At the r2SCAN+rVV10 with dielectric-dependent hybrid r2SCAN band edges level, I-42d CuGaTe2(110) on P-4m2 InGaAs2(112) [zincblende (110)], fit 2 (remark: not checked against measurements) shows a valence-band offset (film minus the substrate) of 0.25 eV and a conduction-band offset (film minus the substrate) of 0.79 eV.